Q: What does PBEsol give for the (110) surface of TiRuNiAl (P4mm) (4.3 Å film)?
A: The avg. NN distance rNN is 2.441 Å, the slab thickness between the outermost nuclei is 2.393 Å and the closest atom–atom distance is 2.439 Å.

Task: estimate the PBEsol result for Ni2AuBi (Fm-3m).
Answer: average volume per atom 15.4 Å3/atom